Computed values

MgCdZn2O4 in I-4m2, tetragonal by GGA-PBEsol (remark: without LO-TO splitting) => ω_max(Γ) 502 cm-1
KBiTe2 in R-3m, rhombohedral, (11-20) facet, 9.0 Å film by GGA-PBEsol => theoretical E_gap 1.35 eV
Hf5Ta2C7 in P-1 by r²SCAN => D(E) averaged from about 0.4 eV below to about 0.4 eV above EF 0.190 states/eV per atom
CuZnAs in F-43m, cubic, gallium atom occupying a zinc lattice site, 1 in 8 by GGA-PBEsol => substitution energy E_sub 0.08 eV
Mg7YZn5 in Cm, monoclinic, neutral vacancy on the zinc sublattice (12-fold site), 26-atom cell by r²SCAN+rVV10 => D(E) averaged from about 0.4 eV below to about 0.4 eV above EF 0.382 states/eV per atom
SnGe2Si5 in P-42m, tetragonal, neutral native tin interstitial, 32-atom cell, from the pure elements by r²SCAN (remark: doubtful: a label or description may not fit the structure that was computed) => formation energy 4.45 eV
IrPtNi2Si4 in Pm, monoclinic by r²SCAN => D(E) averaged from about 0.4 eV below to about 0.4 eV above EF 0.248 states/eV per atom
rock salt BaO in Fm-3m, cubic, silicon atom occupying an oxygen lattice site, 6.25% Si by r²SCAN => lattice constant a 5.630 Å, average of the 6 shortest interatomic distances from the doping site 3.061 Å, ΔV_atom/V_atom 4.717 %
NaCu3ZrTe2S2 in Cmm2 by LMBJ => effective mass of electrons 1.03 m_0
V3B2 in P4/mbm, Cd substituting for V (12-fold site), 1 in 18 by r²SCAN+SOC => substitution energy E_sub 3.22 eV
FePt6 in Immm by r²SCAN (remark: doubtful: it includes the strain energy of another functional's geometry) => formation energy per atom -0.13 eV/atom
WMo3S6Te2 in P3m1, trigonal, rhenium atom occupying a molybdenum lattice site (site 1 of 3), 1 in 9 by r²SCAN+rVV10 => lattice constant a 3.267 Å, unit-cell edge length c 25.77 Å, average of the 6 shortest interatomic distances from the doping site 2.392 Å, ΔV_atom/V_atom 0.203 %